r²SCAN predicts that Cr on C's site in C (space group Fd-3m) (charge -1, 1 unpaired electron) (remark: rough, as its electronic state depends on the k-points) has a Cr displacement from the ideal lattice site of 0.01 Å.